First-principles data

Compound; System; Theory; Remark; Electronic energy change from the isolated reactants to intermediate 3 (adduct) [kJ mol⁻¹]; Electronic energy of the fourth transition state relative to the separated reactants (Ge-Ge breaks and H transfer) [kJ/mol]; Electronic energy of the fourth intermediate relative to the separated reactants (with the bond broken and a new group on the center) [kJ/mol]; Electronic energy of the fifth transition state relative to the separated reactants (2 H transfers) [kJ/mol]; Electronic energy of the post-reaction complex with respect to the separated reactants [kJ mol⁻¹]
H3PO4-mediated hydrolytic Ge–Ge scission of Ge(OH)3-GeH3, a cluster model for germanium, in water; 3 further explicit waters, etchant at 1 mol/L, associative path; ωB97M-V/SMD//B3LYP-D4; this method missed its lab check; -14.6; 103.7; 99.4; 103.0; -31.8